When Si-VII is calculated with LDA, the density of states within about 0.4 eV of the Fermi level is 0.410 states/eV per atom and the energy relative to the Pm-3m structure is 151.0 meV/atom.
We ran r²SCAN on C4H7I2NTe2 (Cc) (+2.4% uniaxial strain along [001]) (remark: doubtful) and found that its electron effective mass is 2.69 electron masses.